Calculated properties

According to DD-RSH-CAM, Sr₂SiO₄ [I4/mmm] has a calculated min. direct gap of 7.783 eV.